Computed values

At the PET-OMAD-S (machine-learned potential) level, TiTaWAl₅ (P4/mmm, no. 123) (remark: without LO-TO splitting) shows an ω_max(Γ) of 333 cm-1.